Within r2SCAN+rVV10, AuK$_4$HCl$_2$ in P2/m is found to have a shortest K–Cl distance of 3.05 Å, a shortest K–H distance of 3.05 Å and a shortest K–Au distance of 3.18 Å.
Within DFT (r2SCAN), Ga$_8$Rh$_3$La$_3$ in Immm is found to have a shortest Rh–Ga distance of 2.56 Å, a shortest La–Rh distance of 3.03 Å and a shortest La–Ga distance of 3.14 Å.